Task: estimate the PET-OMat-S (machine-learned potential) result for P<sub>Se</sub><sup>0</sup> (site 1 of 2) in Y<sub>8</sub>PSe<sub>4</sub>S<sub>3</sub> (space group #166) (32-atom supercell, referenced to the pure elements).
Answer: defect formation energy 0.20 eV

Q: What does DFT-r2SCAN give for V<sub>Ag</sub><sup>0</sup> (site 1 of 7) in Ag<sub>14</sub>GaSn (space group #38) (32-atom supercell, referenced to the pure elements)?
A: The defect formation energy is 0.94 eV.